Formula, Symmetry, System, Functional, Average distance from Hf to its 14 nearest neighbors [Å]
orthorhombic HfVNi2Ge2, "Pmm2, no. 25", superlattice with a 1 + 1 repeat, r2SCAN, 2.842